DFT results

beta-Si3N4 (space group P63/m), Cr on Si's site, charge 0, spin 1, about Cs symmetry, nucleus: Si with 4 N at 1.73 Å, 3.04 Å from the atom with the most spin by hybrid DFT (HSE06) (remark: the isotropic part lacks core polarization) -> weakest principal silicon-29 hyperfine coupling -4.67 MHz, middle principal silicon-29 HFC value by magnitude -4.81 MHz, ²⁹Si HF tensor principal value Aii (largest in magnitude) -7.29 MHz
wurtzite AlN (space group P63mc), Na on Al's site, charge -2, no free-carrier scattering, 1e20 defects/cm³ by PBEsol (partly with r²SCAN force constants) + T-matrix and Boltzmann transport (remark: the same calculation in r2SCAN missed its lab check on dopants that give free carriers; the defect's scattering is probably a little low) -> mode-averaged phonon-defect scattering rate at ν = 2 THz 0.62 ns⁻¹, mode-averaged phonon-defect scattering rate at ν = 3 THz 3.6 ns⁻¹, mode-averaged phonon-defect scattering rate at ν = 4 THz 19 ns⁻¹, mode-averaged phonon-defect scattering rate at ν = 6 THz 160 ns⁻¹, mode-averaged phonon-defect scattering rate at ν = 8 THz 110 ns⁻¹, mode-averaged phonon-defect scattering rate at ν = 12 THz 110 ns⁻¹
gaseous CCl2I, name: dichloroiodomethyl radical by ωB97X-D3(BJ) -> vibrational zero-point energy 0.178 eV
ZnInGaO₄ (space group R3m, No. 160), germanium at the zinc position (Ge(Zn)), ordered model, charge +2, no free-carrier scattering, 1e20 defects/cm³, averaged over directions by r²SCAN + T-matrix and Boltzmann transport (remark: this method missed its lab check on dopants that give free carriers; the defect's scattering is probably a little low; the real, disordered material conducts heat much less well) -> κL at 200 K 33.8 W/(m K), κL at 400 K 15.2 W/(m K), κL at 600 K 9.93 W/(m K)
CuAu-ordered GaAlAs2 (space group P-4m2), H on As's site, an ordered alloy by DFT (r2SCAN) -> Bader charge on H for defect charge state q = +2 -0.80 e, Bader charge on H for defect charge state q = 0 -0.83 e, Bader charge on H for defect charge state q = -2 -0.85 e
silicon (100)-(2×1) with a single chlorine on each dimer atom, after 3.4 Cl per nm² are replaced by fluorine, removal of one surface atom as SiF4(g), 1.18 nm² cell by rev-vdW-DF2//r²SCAN+rVV10 (remark: not checked against measurements; an upper bound) -> energy required for removal at the least strongly held site found, any ligands being taken from the surface 4.32 eV
reaction of adsorbed cyclo[C(CHCH₂)CHCHCHCHCH] with adsorbed O to adsorbed cyclo[C(CHCH)CHCHCHCHCH] and OH on Mo(111) by RPBE//rev-vdW-DF2 (remark: not checked against measurements) -> reaction energy at infinite separation of the adsorbed species 0.49 eV
gaseous Ru(NMe2)3, name: tris(dimethylamido)ruthenium by binary-encounter-Bethe (BEB) theory on Hartree-Fock orbitals with an ωB97M-V threshold (remark: not checked against measurements; its ionization threshold is unsure; Hartree-Fock's electronic state may differ from DFT's) -> Maxwellian electron-impact ionization rate coefficient at Te = 2 eV 9.8e-16 m³/s, Maxwellian electron-impact ionization rate coefficient at Te = 3 eV 6.5e-15 m³/s, Maxwellian electron-impact ionization rate coefficient at Te = 5 eV 3.8e-14 m³/s, Maxwellian electron-impact ionization rate coefficient at Te = 10 eV 1.9e-13 m³/s
the reaction CH2CCCHCHCH* → CH2CCCHCHC* + H* on Rh(211) by optB88-vdW//rev-vdW-DF2 (remark: the same calculation in rev-vdW-DF2 missed its lab check) -> intrinsic activation energy of the surface step, from the adsorbed reactant 0.56 eV
S vacancy near the interface of an amorphous HfO₂ layer on a WS₂ monolayer, 1.5 Å into the monolayer WS2 from interface 2, at a site bonded to 3 W by HISS (remark: one site in one model; one charge is only metastable; the same calculation in HSE06 missed its lab check) -> thermodynamic charge transition level ε(-1/-2) relative to the valence band maximum of monolayer WS₂ 2.29 eV
Si dangling bond (backed by two N and one O) with P in place of the Si near the interface of Si4O5N2 on Si(001), 4.1 Å into the amorphous Si4O5N2 from interface 1 by HISS (remark: one site in one model; includes a wider rearrangement of the stack; not checked against measurements) -> passivation reaction energy (negative if exothermic) exchanging atoms with black P and Si (Fermi level at mid-gap of Si) 0.57 eV
hexagonal La₂O₃, interstitial nitrogen atom (Nᵢ) by DD-RSH-CAM (remark: a lower state may be missing; r2SCAN misplaces the host's 4f levels; the host's gap may be too wide; this method missed its lab check) -> (3+/2+) triple donor level above the valence band 1.84 eV, (3+/2+) triple donor level below the conduction band 4.45 eV, (2+/1+) double donor level above the valence band 2.22 eV, (2+/1+) double donor level below the conduction band 4.06 eV
zinc blende SiGe, sodium diffusing interstitially, an ordered alloy, path: the lowest for long-range travel, charge +1 by DFT (r2SCAN) (remark: not checked against measurements) -> activation energy for migration 1.10 eV, migration volume ΔVm = ∂Em/∂P 4.0 Å³, dE_m/dε for in-plane biaxial strain, (001) plane (ε > 0 in tension) -28 meV/%, smallest signed change in migration barrier per unit tensile strain over all orientations, uniaxial stress along [110] -48 meV/%, maximum strain derivative of the migration barrier over orientations, uniaxial stress along [110] (tensile strain positive) 21 meV/%
vacancy-compensated Ni-doped ZrO₂ (monoclinic, P21/c) with 6.25% Ni on cation sites and 3.12% vacancies on O sites, stress-free, one quasi-random Zr30Ni2O62 cell by HSE06 on r²SCAN+rVV10 geometries (remark: not checked against measurements) -> energy relative to the polar orthorhombic Pca2_1 phase -66.6 meV per formula unit
amorphous SiO₂ slab bearing 4.1 OH per square nanometer of surface, band of the torsion of OH bonded to Si (one mode per cell) at the reacting site before the step O-H* + SiMe3(NMe2) → O-SiMe2(NMe2)* + CH4, 1.5 nm² cell by r²SCAN+rVV10 (remark: such values missed their lab check in r2SCAN+rVV10; one small patch, and a learned potential made the glass; less sure, as it couples to atoms that were held) -> harmonic vibrational wavenumber ν̃ 504 cm-1, ν̃_harm with H replaced by ²H 365 cm-1
the reaction NCCN* → CCN* + N* on Ir(111) by harmonic transition-state theory on optB88-vdW//rev-vdW-DF2 (remark: the same calculation in rev-vdW-DF2 missed its lab check on barriers) -> log₁₀ of the forward rate constant kf (s⁻¹) at 200 °C 3.7, log₁₀ of the forward rate constant kf (s⁻¹) at 300 °C 5.3, log₁₀ of the forward rate constant kf (s⁻¹) at 400 °C 6.5, common logarithm of the rate constant of the back reaction in s⁻¹ per site, at 300 °C and unit coverages -4.0
c-Si (Fd-3m) at a substitutional As doping level of 3.9×10²⁰ cm⁻³ (atomic fraction 0.781%), periodic array of neutral dopants, at the undoped r2SCAN lattice, no spin-orbit coupling by TASK on r²SCAN geometries (remark: not checked against measurements) -> ΔEV on doping (host-core aligned) -0.027 eV, unfolded spectral weight of the valence band maximum 99 %, As share of the VB edge 0.7 %, ΔEC on doping (host-core aligned) -0.048 eV, spectral weight retained by the conduction band edge 94 %, fraction of the conduction band edge state on arsenic 3.0 %
dissociative ionization of gas-phase SnClI₃ by electron impact to give SnI₃⁺ + Cl + 2e⁻ by r²SCAN-D4//ωB97X-D3(BJ) (remark: not checked against measurements) -> reaction threshold energy from thermochemistry at 0 K 11.07 eV
the gas-phase dissociative electron attachment e⁻ + SnF2(NH2) → SnF(NH2)⁻ + F by CCSD(T)//ωB97X-D3(BJ) (remark: not checked against measurements) -> reaction threshold energy from thermochemistry at 0 K 2.35 eV
monoclinic HfO₂(1̄11) with hydroxyl coverages of 2.3 OH/nm² (terminal) and 2.3 OH/nm² (bridging), reaction O-Hf(NEtMe)3* + OH → O-Hf(NEtMe)2(OH)* + NEtMe (ligand's substitution by a radical; following O-H* + Hf(NEtMe)4 → O-Hf(NEtMe)3* + HNEtMe; the grafted Hf is bonded to two O of the surface), 1.31 nm² cell by r²SCAN+rVV10 -> ZPE contribution to the overall reaction energy, with reactants and products both at infinite separation -0.01 eV
pseudomorphic Os/W(110) by rev-vdW-DF2 (remark: the same calculation in r2SCAN+rVV10 missed its lab check on wetting) -> formation energy per atom of monolayer 1 relative to the unstrained bulk metal (negative = wetting) 0.11 eV, film growth energy per atom for monolayer 2, referenced to the relaxed bulk metal 0.60 eV, film growth energy per atom for monolayer 3, referenced to the relaxed bulk metal 0.42 eV, first-monolayer wetting energy per unit area relative to the bulk metal (negative = wetting) 0.26 J/m2, per-atom atomization energy of the first adsorbed monolayer, to free atoms and the bare substrate 8.60 eV
gas-phase reaction V(SH)4 → V(SH)3 + SH by a collision-limit estimate on CCSD(T)//PBE0-D3(BJ) (remark: not checked against measurements; a large T1 diagnostic) -> log10 of the upper limit to the high-pressure-limit rate constant (s⁻¹) at 200 °C -10.7, log10 of the upper limit to the high-pressure-limit rate constant (s⁻¹) at 300 °C -5.6, log10 of the upper limit to the high-pressure-limit rate constant (s⁻¹) at 400 °C -2.1
reaction Al(EtCp)(CH3)* → Al(EtCp)* + CH3* on Al-terminated RuAl(100) by rev-vdW-DF2 (remark: this method missed its lab check) -> intrinsic activation energy of the surface step, from the adsorbed reactant 1.37 eV
tetragonal (P42/nmc) Hf0.5Zr0.5O2 with Sr on 6.25% of the cation sites and compensating vacancies on 3.12% of the O sites, clamped to the polar phase's (111) plane at 0% biaxial strain, in its own lowest orientation, one quasi-random Hf15Zr15Sr2O62 cell by DFT (PBEsol) (remark: the same calculation in r2SCAN+rVV10 missed its lab check; the tetragonal cell is distorted, and is tetragonal only on average) -> orientationally averaged static dielectric constant, clamped cell 35.6, out-of-plane static permittivity at fixed strain, fourfold axis about 55° from the film normal 37.6, smallest principal component of the clamped static dielectric tensor 26.2, intermediate principal low-frequency dielectric constant at constant strain, ionic plus electronic 37.8, highest principal component of the static clamped-strain permittivity 43.0
free pair of neutral cesium and lanthanum atoms, lowest electronic state found, head-on collision, by centre-of-mass energy by scalar-relativistic ωB97M-V (remark: not checked against measurements) -> r_min(E = 1000 eV) 0.752 angstrom, r_min(E = 3000 eV) 0.538 angstrom
two H trapped at one O vacancy in amorphous Ga–Zn–O with an Ga:Zn cation ratio of 1:1, mean over sites by HSE06 + transition-state theory with r²SCAN prefactors (remark: a learned potential made the glass; not checked against measurements) -> log₁₀ Γ (Γ in s⁻¹), minimum-barrier H hop between metal sites, charge 0, T = 100 °C -0.2, log₁₀ Γ (Γ in s⁻¹), minimum-barrier H hop between metal sites, charge 0, T = 250 °C 3.7, log₁₀ Γ (Γ in s⁻¹), minimum-barrier H hop between metal sites, charge 0, T = 400 °C 5.8
palladium vacancy on the Pd/Si-terminated (112̄1) face of Pd₂Si in the Fe₂P structure, top atoms shifted to the lowest form found in the cut's own cell by r²SCAN + transition-state theory with r²SCAN vibrations (remark: this method missed its lab check on pure metals' adatoms; the vibrations may not be converged with the k-points; the crystal distorts easily, so it may depend on the cell; may be far off, as the crystal is nearly unstable; the path runs obliquely to this direction) -> log10 of the [112̄]-direction defect diffusion coefficient in cm²/s at 300 °C -11.3, lg(δD) for surface mass transport parallel to [112̄], δD in cm³/s, T = 100 °C, stoichiometric crystal -32.5, lg(δD) for surface mass transport parallel to [112̄], δD in cm³/s, T = 300 °C, stoichiometric crystal -24.5, lg(δD) for surface mass transport parallel to [112̄], δD in cm³/s, T = 400 °C, stoichiometric crystal -22.4
ZnO, nitrogen–vacancy defect pair (N(O)–V(O)), charge -1, atom: N with 4 Zn at 1.91 to 1.93 Å, part of the defect by HSE06 ΔSCF on r²SCAN geometries (remark: such values missed their lab check) -> N 1s core-level shift with respect to N_O in the -1 charge state 0.07 eV
reaction Ti(cyclo[CCHCHCHCH])* → Ti* + cyclo[CCHCHCHCH]* on Si-terminated C54-TiSi2(111) precovered with 2.2 Ti(Cp) per nm², 1.82 nm² cell by harmonic transition-state theory on rev-vdW-DF2 (remark: this method missed its lab check on clean surfaces' barriers; only an estimate, as no saddle converged) -> log₁₀ of the forward rate constant kf (s⁻¹) at 200 °C -7.9, log₁₀ of the forward rate constant kf (s⁻¹) at 300 °C -4.1, log₁₀ of the forward rate constant kf (s⁻¹) at 400 °C -1.5
amorphous In-Ga oxide (In:Ga = 2:1), O atom (bonded to 2 In and 1 Ga at 1.85 to 2.25 Å), defect-free, quenched sample 1 by LAK on r²SCAN geometries (remark: such values missed their lab check; a learned potential made the glass) -> ¹⁷O NMR quadrupolar coupling parameter C_Q -2.32 MHz
amorphous SiOCN network in which 11% of the atoms are hydrogen (simulation cell Si₄₀O₄₀N₁₈C₁₀H₁₄), reaction Si-N + NH3 → Si-NH2 + H-N of one molecule with one Si-N bond, at one 1.8 Å bond picked for a low transition state, with the attacked Si bonded to 1 O, 2 N and 1 C, and the leaving N to 3 Si at angles of 111° and 131° to the bond by r²SCAN+rVV10 (remark: barely checked against measurements; the glass is a bond-switching model; other bonds change too; probably about 0.2 eV too low, to judge by coupled cluster on molecules; includes the molecule's move from another atom, where it may react more easily) -> activation barrier ΔE‡ referenced to the molecule's most stable precursor state at the bond 0.73 eV
gas-phase reaction Hf(CH3)2Cp2 + SiH(OSiH3)3 → Hf(Si(OSiH3)3)(CH3)Cp2 + CH4, second reactant: a molecular model of a hydride; surface modeled: silica by transition-state theory with Eckart tunneling on r²SCAN-D4//ωB97X-D3(BJ) (remark: not checked against measurements) -> log10 k at 100 °C (high-pressure limit, k in cm³ molecule⁻¹ s⁻¹) -31.6, log10 k at 200 °C (high-pressure limit, k in cm³ molecule⁻¹ s⁻¹) -28.6, log10 k at 300 °C (high-pressure limit, k in cm³ molecule⁻¹ s⁻¹) -26.6, log10 k at 400 °C (high-pressure limit, k in cm³ molecule⁻¹ s⁻¹) -25.2